DFT results

r²SCAN run on Zr₂NbGa₂ (P4/mbm) finished: formation energy = -0.55 eV per atom
r2SCAN with spin-orbit coupling run on Rb3HfSbS2 (Cm) finished: share of the conduction edge's spins on one axis in r2SCAN = 99 %, valley splitting of the valence edge in r2SCAN = 0.000 meV
r2SCAN+rVV10 run on Ca₂Pd (I4/mmm) finished: volume = 27.9 Å³ per atom
r²SCAN run on ordered GeSb₀.₅P₁.₅ (Pnma) finished: magnetic moment = 0.00 μB per atom
rev-vdW-DF2 run on BeICl (Cmmm) finished: calculated least direct gap = 4.14 eV
HSE run on rosiaite-type CaSb₂O₆ finished: calculated band gap = 4.78 eV; vs lab value: band gap 3.6 eV (layered structure)
r2SCAN, for one domain at 0 K run on CaHF (F-43m) finished: size of the longitudinal piezoelectric coefficient d along c = 0.0 pC/N
HSE run on NaLuO₂ (R-3m) finished: calculated least direct gap = 5.59 eV